With HSE06 ΔSCF on r2SCAN geometries, we obtain for a Mg–C defect pair (MgHf–CO) in HfZrO4 (Pc, No. 7) (polar orthorhombic phase, Hf and Zr in alternate (001) planes, charge -2, on the O site with 2 Hf at 2.04 to 2.14 Å and 1 Zr at 2.17 Å, atom: Mg with 6 O at 1.98 to 2.40 Å and 1 C at 2.21 Å, part of the defect) (remark: such values missed their lab check, which had only other elements; the frozen core may make Mg's shifts 10 to 20% too large) a Mg 2p core-level binding energy shift relative to substitutional Mg on the Hf site in charge state -2 of -0.41 eV.
With r2SCAN ΔSCF, we obtain for a Mg–Hf defect pair (MgGa–HfGa) in β-Ga2O3 (charge 0, on the Ga site with 6 O at 1.94 to 2.07 Å, atom: Mg with 6 O at 1.99 to 2.19 Å, part of the defect) (remark: such values missed their lab check, which had only other elements; the frozen core may make Mg's shifts 10 to 20% too large) a Mg 2p core-level binding energy shift relative to substitutional Mg on the Ga site in charge state -1 of 0.54 eV, an initial-state Mg 2p binding-energy shift with respect to the Mg_Ga defect with charge -1 of 0.55 eV and a core-hole screening contribution to the Mg 2p binding-energy shift with respect to substitutional Mg_Ga with charge -1 of -0.01 eV.